compound, space group, case, method, remark, surface energy [J/m2]
Ba6IrPt(11-20) surface, No. 148, 11.4 Å film, optB88-vdW, doubtful: it includes the strain energy of another functional's geometry, 0.54